formula	space group	system	functional	remark	result
the reaction MoO2Br2* → MoO2Br* + Br* on Mo(321) precovered with 7.2 CH3 per nm²	-	1.11 nm² cell	harmonic transition-state theory on rev-vdW-DF2	this method missed its lab check on clean surfaces' barriers; the layer rearranges into a higher form than its reference, and a lower one may exist; the search may have missed a lower arrangement of the layer; may be too fast, as any rise to the separated fragments isn't counted; further bonds break past the saddle	log10 of the rate constant of the forward reaction in s⁻¹ at 200 °C 5.4; log10 of the rate constant of the forward reaction in s⁻¹ at 300 °C 6.8; log10 of the rate constant of the forward reaction in s⁻¹ at 400 °C 7.7; log10 of the unblocked reaction probability per gas-surface encounter at 300 °C (no blocking by the layer) 0.0
a-HfO₂/a-SiO₂ stack	-	Hf atom (bonded to 5 O at 1.95 to 2.42 Å and 1 F at 2.17 Å; bonded to the added F; 0.7 Å into the amorphous HfO2 from the interface) at an O vacancy with added F (charge +1; 1.2 Å into the amorphous HfO2 from the interface) in a stack	HSE06 ΔSCF	atoms' shifts narrowly missed their lab check; one small model of the interface; includes a wider rearrangement of the stack; the frozen core made Hf's shifts 21% too large in test molecules	Hf 4f core-level shift relative to the same atom in the defect-free structure 0.56 eV
non-crystalline In–Ga–Zn oxide with [In]:[Ga]:[Zn] = 2:3:1	-	In atom (bonded to 6 O; 2.34 Å from the defect) at interstitial H (charge -1; as a hydroxyl; nearest metals In at 2.3 Å, Ga at 2.5 Å, Ga at 2.6 Å, Ga at 2.7 Å and Zn at 3.0 Å)	r2SCAN	not checked against measurements; a learned potential made the glass; metals trap two of the electrons, and in HSE06 such forms are almost never as stable as charge +1; includes a lasting rearrangement of the glass; without the cell's charged background, about 0.2 eV higher per unit of positive charge; with the core hole its sign may differ	initial-state chemical shift of the In 1s binding energy from its mean in the defect-free film 0.11 eV; In 1s binding energy shift without final-state effects, relative to the same atom in the absence of the defect -0.04 eV
non-crystalline In–Ga–Zn oxide with [In]:[Ga]:[Zn] = 5:1:6	-	Zn atom (bonded to 4 O; 2.51 Å from the defect) at interstitial H (charge +1; as a hydroxyl; nearest metals Zn at 2.5 Å, Zn at 2.5 Å, Zn at 2.5 Å, Zn at 2.6 Å and Zn at 2.8 Å)	r2SCAN	not checked against measurements; a learned potential made the glass; includes a lasting rearrangement of the glass; without the cell's charged background, about 0.2 eV higher per unit of positive charge; with the core hole its sign may differ	initial-state chemical shift of the Zn 1s binding energy from its mean in the defect-free film -0.22 eV; Zn 1s binding energy shift without final-state effects, relative to the same atom in the absence of the defect 0.16 eV
non-crystalline In–Ga–Zn oxide with [In]:[Ga]:[Zn] = 1:1:2	-	Ga atom (neighbours O at 1.91, 1.92, 1.96 and 1.98 Å; H at 1.66 Å; nearest metal Zn at 2.84 Å; 1.66 Å from the defect) at interstitial H (charge -1; as H on metal; nearest metals Ga at 1.7 Å, Zn at 1.8 Å, Zn at 2.3 Å, Ga at 2.4 Å and Ga at 3.5 Å)	HSE06 ΔSCF on r²SCAN geometries	not checked against measurements; a learned potential made the glass; usually not the lowest form at this charge; without the cell's charged background, about 0.2 eV higher per unit of positive charge	core-electron binding energy shift ΔCEBE of Ga 2p from the Ga mean in the defect-free film -0.22 eV
amorphous Ga-Zn oxide (Ga:Zn = 1:5)	-	O atom (neighbours Zn at 1.94 Å (which has 4 O), Zn at 1.96 Å (3 O), Zn at 1.99 Å (4 O), Zn at 1.99 Å (4 O); 2.91 Å from the defect) at an O vacancy holding one H (charge 0; as H on metal; the missing O was bonded to 4 Zn; nearest metals Zn at 2.0 Å, Zn at 2.0 Å, Zn at 2.1 Å, Zn at 2.3 Å and Zn at 3.5 Å)	r2SCAN	a learned potential made the glass; it may ionize in a larger cell; this form is never the stable one in HSE06	spin-up minus spin-down s-electron count in the atomic PAW sphere 0.006 electrons; n_p↑ − n_p↓ within the atomic PAW sphere 0.030 electrons
In replacing Hf near the interface of an amorphous HfO₂ layer on amorphous In₃GaZn₂O₈	-	2.1 Å into the amorphous HfO2 from interface 1, at a site bonded to 8 O	HISS	one site in one model; involves a charge at which the stack's own anions bond to each other; the same calculation in HSE06 missed its lab check	ε(+1/-1) − E_VBM, a-In₃GaZn₂O₈ 1.43 eV
oxidation of Si(SiH₃)₃-SiH₃ (a cluster analogue of silicon) at its Si-Si linkage by H₂O₂ plus HCl in aqueous media	-	3 further explicit waters, etchant at 1 mol/L, its parts already together, one-step oxidation	PBE0-D3(BJ)/SMD//B3LYP-D4	this method missed its lab check; the change with temperature is unreliable	log10(k_Eyring/s⁻¹) per bond at 80 °C with 1 mol/L pre-associated etchant -6.5
diamond (Fd-3m structure) in which tin substitutes for 3.12% of the carbon atoms (5.5×10²¹ impurities per cubic centimeter)	-	periodic array of neutral dopants, at the undoped r2SCAN lattice, no spin-orbit coupling	r2SCAN	not checked against measurements; other states lie between the host-like edges	computed E_LUMO − E_HOMO of the doped cell over the sampled k-points 3.403 eV
monoclinic hafnium oxide	P2₁/c, #14	nearest-neighbor Sn_{Hf}–Nᵢ pair, charge 0, spin 1/2, about C1 symmetry, nucleus: O with 3 Hf at 2.09 to 2.18 Å, 2.59 Å from the atom with the most spin	PBEsol on HSE06 geometries	-	isotropic ¹⁷O hyperfine constant A_iso -6.79 MHz; ¹⁷O anisotropic hfi parameter (A∥ − a)/2 -5.09 MHz; ¹⁷O quadrupole coupling constant 1.34 MHz; integrated spin magnetization in the atom's Voronoi volume 0.032 electrons
chlorinated α-Al₂O₃(0001) with terminal Cl at 5.1 nm⁻² and bridging OH at 5.1 nm⁻²	-	reaction O-H* + Ti(OiPr)4 → O-Ti(OiPr)3* + iPrOH (first ligand exchange), 1.37 nm² cell	HSE06-D3(BJ)//r²SCAN+rVV10	r2SCAN+rVV10 missed its lab check on barriers; a higher saddle may lie on the way; a lower path may exist; the saddle covers only a later part of the step	activation barrier from an intermediate 3.52 eV; relative energy of the transition state (zero = separated reactants) 1.60 eV
pentatitanium trisilicide	P6₃/mcm, #193	interstitial gallium (Gaᵢ) diffusion	optB86b-vdW on r²SCAN geometries	not checked against measurements	activation energy for migration in the [001] direction 1.90 eV; upper-bound activation energy for migration in three dimensions 4.49 eV; transition-state solution energy of Ga, highest saddle, vs. elemental bulk Ga 2.27 eV; ΔE (true interstitial − most stable form, on a host atom's site) 0.17 eV; E_m for the direct interstitial mechanism, solute never residing on a host site 1.73 eV
GaAl₃P₄	P4̄3m, #215	Siᵢ center, an ordered alloy	r²SCAN with HSE06 band edges	a lower state may be missing; such peaks were too low in GaN	emission peak energy for radiative hole capture in charge state 0 0.90 eV
H loss from SiH₃CH₃* to form SiH₂CH₃* and H* on the Si-terminated (111) facet of C54-type TiSi₂ already bearing 10.3 Cl adatoms per nm²	-	1.36 nm² cell	optB88-vdW//rev-vdW-DF2	the same calculation in rev-vdW-DF2 missed its lab check on clean surfaces' barriers; the surface itself rearranges; the layer rearranges into a lower form than its reference; the layer has a lower arrangement that the search missed; the barrier may be too high, as the path starts above the reactants' lowest state; counts from the reactant's rearranged layer; the top may be too high, as its layer is in a higher form than the reactant's; may include a further rebuilding of the surface	activation energy from the adsorbed reactant 1.67 eV
ruthenium	P6₃/mmc, #194	isolated 0.68 nm thick (112̄0) slab, 5 atomic layers, with 5 H atoms/nm² adsorbed in an ordered layer on the top face, 300 K, current along [1-100]	r2SCAN	not checked against measurements; magnetic here, unlike the bulk, perhaps spuriously; functionals differ widely on its moments	ballistic conductance per unit width G/W 5.83 G₀/nm; Sharvin conductance per unit area 0.667 ×10¹⁵ S/m²; ballistic conductance per area normalized to the bulk value 0.474; ratio of electrical conductivity to that of the bulk for a common constant relaxation time 0.143; percentage of ballistic conductance carried by majority-spin electrons 46 %; G_bal/G_bal,clean along the same crystal direction 0.961
amorphous Ga-Zn oxide (Ga:Zn = 1:1)	-	O atom (bonded to 2 Ga and 2 Zn; 3.97 Å from the defect) at interstitial H (charge +1; as a hydroxyl; nearest metals Ga at 2.4 Å, Zn at 2.5 Å, Ga at 2.6 Å, Zn at 3.1 Å and Zn at 3.1 Å)	HSE06 on r²SCAN geometries	such values missed their lab check; a learned potential made the glass; includes a lasting rearrangement of the glass	¹⁷O QCC (C_Q) 2.46 MHz